First-principles data

Within r2SCAN+rVV10, B₄As₃P (space group P6₃mc) is found to have a shear modulus of 147 GPa and a Young's modulus of 333 GPa.